Computed values

formula	space group	theory	result
cubic perovskite CsCdF3	Pm-3m	r2SCAN	electron occupation of the 5p subshell per cesium atom 6.0; Cs 5p-band center vs. VBM (occupied states) -5.12 eV; electron occupation of the 4d subshell per cadmium atom 9.9; Cd 4d-band center vs. VBM (occupied states) -5.23 eV; electron occupation of the 2p subshell per fluorine atom 5.8; F 2p-band center vs. VBM (occupied states) -1.73 eV
Ti₃Cu₃N	Fd-3m, No. 227	r2SCAN	electron occupation of the 3d subshell per titanium atom 2.8; centre of gravity of the occupied Ti 3d states with respect to the Fermi energy -2.12 eV; electron occupation of the 3d subshell per copper atom 9.7; centre of gravity of the occupied Cu 3d states with respect to the Fermi energy -3.37 eV; electron occupation of the 2p subshell per nitrogen atom 4.2; centre of gravity of the occupied N 2p states with respect to the Fermi energy -5.32 eV